Simulation summary

r²SCAN+rVV10 run on Nb₉Pd [Cmmm, No. 65] finished: magnetic moment = 0.00 μB/atom
HSE06 hybrid DFT run on Th₃P₂N₂ [R3̄m, No. 166] finished: calculated band gap = 1.43 eV